We ran LDA on KCo2SbAs [I4mm] (-0.75% uniaxial strain along [001]) and found that its DOS near E_F (about ±0.2 eV) is 0.441 states/eV per atom. We ran GGA-PBEsol on Nb4FeSi [#124] and found that its heat of formation is -0.3 eV/atom. When W2VN3 [#71] (with the lattice vectors of Nb2VN3) is calculated with GGA-PBEsol, the mean NN distance is 2.098 Å and the ⟨d_NN⟩ (W site, 6-fold coordination) is 2.188 Å. We ran GGA-PBE on NaCu7O4 [#12] (sheared by +4.5% between the [010] and [001] axes) and found that its CBM effective mass is 1.45 m0.